- wurtzite GaN (P6_3mc, #186), B_Ga–Li_Ga, charge -1, C1 symmetry: r²SCAN ⟨d(B–N)⟩ over 4 N neighbors of the defect B 1.644 Å, ⟨d(Li–N)⟩ over 3 N neighbors of the defect Li 1.965 Å, total magnetic moment (spin contribution) 1 μ_B